{"compound": "Hf2GeN", "space_group": "P63/mmc", "method": "r2SCAN+SOC", "calculated energy band gap [eV]": 0.00}
{"compound": "strontium monoselenide (SrSe)", "space_group": "P6_3/mmc, No. 194", "method": "HSE06 hybrid DFT", "calculated energy band gap [eV]": 3.33, "expt.": "SrSe (NaCl type, Fm-3m): band gap 3.81 eV (single crystal, 2 K, indirect, X conduction band to Γ valence band)"}